adlayer of Al(CH3) on Al-terminated D023-ZrAl3(110), periodic surface cell of 1.47 square nanometres; r2SCAN+rVV10//rev-vdW-DF2 (remark: not checked against measurements; lies above a mixture of thinner and denser layers in rev-vdW-DF2); mean formation energy per adsorbate at 2.7 per nm², against Al(s), CH4(g) and H2(g) 0.20 eV